Calculated properties

Formula & Symmetry & System & Method & Result \\
\hline
Be$_4$MoN$_4$ & P6$_3$/mmc & - & DFT-r2SCAN & formation energy per atom -0.93 eV atom⁻¹ \\
eta-Mn$_3$N$_2$ & - & transition: Néel & PBE linear response, mean field & mean-field Néel temperature T_N from linear-response theory 1361 K \\